Computed values

With DFT-r2SCAN, we obtain for CsSn [I41/acd, #142] a mean Bader charge on cesium atoms of 0.69 e and a mean Bader charge on tin atoms of -0.69 e.
Calculations on YIrAl4 [Cmcm] with DFT-r2SCAN yield a mean Bader charge on yttrium atoms of 1.59 e, a mean Bader charge on iridium atoms of -4.64 e and a mean Bader charge on aluminum atoms of 0.76 e.
With r²SCAN+rVV10, we obtain for CsRb(SeH)2 [Pm] a mean Bader charge on cesium atoms of 0.79 e, a mean Bader charge on rubidium atoms of 0.82 e, a mean Bader charge on hydrogen atoms of -0.14 e and a mean Bader charge on selenium atoms of -0.66 e.
Calculations on huntite-type yttrium gallium borate with DFT-r2SCAN yield a mean Bader charge on yttrium atoms of 2.33 e, a mean Bader charge on gallium atoms of 2.09 e, a mean Bader charge on boron atoms of 2.43 e and a mean Bader charge on oxygen atoms of -1.53 e.
Calculations on NbNi2Ir [P4/mmm, #123] with DFT-r2SCAN yield a mean Bader charge on niobium atoms of 1.44 e, a mean Bader charge on nickel atoms of -0.19 e and a mean Bader charge on iridium atoms of -1.05 e.
Calculations on Sr13Ca2 [P-1, #2] with DFT-r2SCAN yield a mean Bader charge on strontium atoms of 0.18 e and a mean Bader charge on calcium atoms of -1.20 e.
With DFT-r2SCAN, we obtain for ScRhAl [Imma] a mean Bader charge on scandium atoms of 1.53 e, a mean Bader charge on rhodium atoms of -2.52 e and a mean Bader charge on aluminum atoms of 0.99 e.
With DFT-r2SCAN, we obtain for YSc2Hf [C2/m, #12] a mean Bader charge on yttrium atoms of 0.29 e, a mean Bader charge on scandium atoms of 0.88 e and a mean Bader charge on hafnium atoms of -2.06 e.
With DFT-r2SCAN, we obtain for Tl4PbU3O12 [Im-3m] a mean Bader charge on thallium atoms of 0.78 e, a mean Bader charge on lead atoms of 1.50 e, a mean Bader charge on uranium atoms of 2.98 e and a mean Bader charge on oxygen atoms of -1.13 e.
With r²SCAN+rVV10, we obtain for CsRbGeSeS2 [C2/m] a mean Bader charge on cesium atoms of 0.81 e, a mean Bader charge on rubidium atoms of 0.83 e, a mean Bader charge on germanium atoms of 1.31 e, a mean Bader charge on selenium atoms of -0.96 e and a mean Bader charge on sulfur atoms of -0.99 e.
With DFT-r2SCAN, we obtain for Y2Pt4CuAs3 [P-4m2, #115] a mean Bader charge on yttrium atoms of 1.85 e, a mean Bader charge on platinum atoms of -0.89 e, a mean Bader charge on copper atoms of 0.14 e and a mean Bader charge on arsenic atoms of -0.09 e.
Calculations on Sr2AcUS6 [P21/c, #14] with r²SCAN+rVV10 yield a mean Bader charge on strontium atoms of 1.57 e, a mean Bader charge on actinium atoms of 2.07 e, a mean Bader charge on uranium atoms of 2.21 e and a mean Bader charge on sulfur atoms of -1.24 e.
Calculations on FrScCr2O8 [P-3, #147] with r²SCAN+U yield a mean Bader charge on francium atoms of 0.95 e, a mean Bader charge on scandium atoms of 2.19 e, a mean Bader charge on chromium atoms of 2.23 e and a mean Bader charge on oxygen atoms of -0.95 e.
Calculations on Ca2MoN3 [P-1] with DFT-r2SCAN yield a mean Bader charge on calcium atoms of 1.50 e, a mean Bader charge on molybdenum atoms of 1.77 e and a mean Bader charge on nitrogen atoms of -1.59 e.
With r²SCAN+U, we obtain for BaCr10O15 [Cmce, #64] a mean Bader charge on barium atoms of 1.65 e, a mean Bader charge on chromium atoms of 1.77 e and a mean Bader charge on oxygen atoms of -1.29 e.
With DFT-r2SCAN, we obtain for CaYPd4Ga2 [P-6m2, #187] a mean Bader charge on calcium atoms of 1.40 e, a mean Bader charge on yttrium atoms of 1.78 e, a mean Bader charge on palladium atoms of -0.92 e and a mean Bader charge on gallium atoms of 0.24 e.
With r²SCAN+rVV10, we obtain for La6GeAs3P2 [C2/m, #12] a mean Bader charge on lanthanum atoms of 1.65 e, a mean Bader charge on germanium atoms of -1.53 e, a mean Bader charge on arsenic atoms of -1.63 e and a mean Bader charge on phosphorus atoms of -1.73 e.
With r²SCAN+U+rVV10, we obtain for TlCu2RuCl8 [P-1] a mean Bader charge on thallium atoms of 0.81 e, a mean Bader charge on copper atoms of 0.82 e, a mean Bader charge on ruthenium atoms of 1.40 e and a mean Bader charge on chlorine atoms of -0.48 e.
Calculations on CuRuF6 [P-1, #2] with r²SCAN+U yield a mean Bader charge on copper atoms of 1.47 e, a mean Bader charge on ruthenium atoms of 2.25 e and a mean Bader charge on fluorine atoms of -0.62 e.
With DFT-r2SCAN, we obtain for LaIrSiP [P4/nmm, #129] a mean Bader charge on lanthanum atoms of 1.70 e, a mean Bader charge on iridium atoms of -1.52 e, a mean Bader charge on silicon atoms of 1.50 e and a mean Bader charge on phosphorus atoms of -1.68 e.
With DFT-r2SCAN, we obtain for MgPd5Cu4 [P4/mmm, #123] a mean Bader charge on magnesium atoms of 1.59 e, a mean Bader charge on palladium atoms of -0.51 e and a mean Bader charge on copper atoms of 0.23 e.
Calculations on Na4CoO4 [P-1, #2] with r²SCAN+U yield a mean Bader charge on sodium atoms of 0.86 e, a mean Bader charge on cobalt atoms of 1.67 e and a mean Bader charge on oxygen atoms of -1.28 e.
With DFT-r2SCAN, we obtain for CaLaNi [Cmcm] a mean Bader charge on calcium atoms of 0.86 e, a mean Bader charge on lanthanum atoms of 0.40 e and a mean Bader charge on nickel atoms of -1.26 e.
Calculations on Ba2PdAu3Ge4 [P-4m2, #115] with DFT-r2SCAN yield a mean Bader charge on barium atoms of 1.31 e, a mean Bader charge on palladium atoms of -0.49 e, a mean Bader charge on gold atoms of -0.83 e and a mean Bader charge on germanium atoms of 0.09 e.